DFT-r2SCAN run on NbC in R-3m finished: formation energy = -0.58 eV/atom; vs lab value: NbC (cubic, Fm-3m): formation enthalpy -138.1 kJ/mol, or -0.7157 eV/atom (298 K)
r2SCAN+rVV10 run on Sc₇Ru₆N₂ in I4/mmm finished: formation energy = -0.84 eV/atom
optB86b-vdW run on CuAuCl4 in C2/c finished: formation energy = -0.53 eV/atom
r2SCAN+rVV10 run on Ge₂Se₃ in P2₁ finished: formation energy = -0.18 eV/atom
DFT-r2SCAN run on KCO2F in P1 finished: formation energy = -1.93 eV/atom
r2SCAN+rVV10 run on B2 MgTl in Pm-3m finished: formation energy = -0.04 eV/atom; vs lab value: formation enthalpy -12 kcal/mol (298 K)
r2SCAN+rVV10 run on NaTlO in P2₁/m finished: formation energy = -1.10 eV/atom
r2SCAN+D4 run on WSe₂ in P-6m2 finished: formation energy = -0.59 eV/atom; vs lab value: WSe2 (P63/mmc): formation enthalpy -190.2 kJ/mol (298.15 K, third-law evaluation of vapour pressures at 1173-1423 K, uncertainty 10 kJ/mol, Knudsen effusion)